Computed values

Q: What does r²SCAN give for Ir3ScB2 (space group P6/mmm, no. 191)?
A: The ratio of the second-greatest to the greatest of the three principal plasma energies is 1, the share of sunlight that a flat surface absorbs is 51 %, the transmittance of daylight through a film 10 nm thick is 27 %, the plasmonic quality −ε1/ε2 at 633 nm is 0.00, the reflectance at 633 nm is 46 % and the contrast of the reflectance between polarisations at 633 nm is 6 points.

Q: What does r2SCAN+rVV10 give for TaZr4N4 (space group I4/m, no. 87)?
A: The ratio of the second-greatest to the greatest of the three principal plasma energies is 1, the share of sunlight that a flat surface absorbs is 38 %, the transmittance of daylight through a film 10 nm thick is 22 %, the plasmonic quality −ε1/ε2 at 633 nm is 0.32, the reflectance at 633 nm is 66 % and the contrast of the reflectance between polarisations at 633 nm is 21 points.

Q: What does r2SCAN+rVV10 give for Sc4TeS2 (space group Cmcm)?
A: The ratio of the second-greatest to the greatest of the three principal plasma energies is 0.71, the share of sunlight that a flat surface absorbs is 45 %, the transmittance of daylight through a film 10 nm thick is 37 %, the plasmonic quality −ε1/ε2 at 633 nm is 0.27, the reflectance at 633 nm is 55 % and the contrast of the reflectance between polarisations at 633 nm is 4 points.

Q: What does r²SCAN give for Zr4HfC4 (space group I4/m, no. 87)?
A: The ratio of the second-greatest to the greatest of the three principal plasma energies is 0.99, the share of sunlight that a flat surface absorbs is 53 %, the transmittance of daylight through a film 10 nm thick is 30 %, the plasmonic quality −ε1/ε2 at 633 nm is 0.00, the reflectance at 633 nm is 45 % and the contrast of the reflectance between polarisations at 633 nm is 11 points.

Task: estimate the r²SCAN result for CrNb4Si3 (space group I4/mcm, no. 140).
Answer: ratio of the second-greatest to the greatest of the three principal plasma energies 1, share of sunlight that a flat surface absorbs 42 %, transmittance of daylight through a film 200 nm thick 0.00 %, plasmonic quality −ε1/ε2 at 555 nm 0.00, reflectance at 555 nm 54 % and contrast of the reflectance between polarisations at 555 nm 3 points

Q: What does r2SCAN+rVV10 give for In2NiCa (space group Cmcm, no. 63)?
A: The ratio of the second-greatest to the greatest of the three principal plasma energies is 0.86, the share of sunlight that a flat surface absorbs is 42 %, the transmittance of daylight through a film 10 nm thick is 26 %, the plasmonic quality −ε1/ε2 at 633 nm is 0.00, the reflectance at 633 nm is 47 % and the contrast of the reflectance between polarisations at 633 nm is 17 points.

Task: estimate the r²SCAN result for Sc3SbSe2 (space group C2/c, no. 15).
Answer: ratio of the second-greatest to the greatest of the three principal plasma energies 0.91, share of sunlight that a flat surface absorbs 55 %, transmittance of daylight through a film 10 nm thick 50 %, plasmonic quality −ε1/ε2 at 633 nm 0.00, reflectance at 633 nm 27 % and contrast of the reflectance between polarisations at 633 nm 0 points

Q: What does r²SCAN give for CuNiSb2 (space group P-3m1, no. 164)?
A: The ratio of the second-greatest to the greatest of the three principal plasma energies is 1, the share of sunlight that a flat surface absorbs is 31 %, the transmittance of daylight through a film 200 nm thick is 0.00 %, the plasmonic quality −ε1/ε2 at 555 nm is 0.69, the reflectance at 555 nm is 66 % and the contrast of the reflectance between polarisations at 555 nm is 1 points.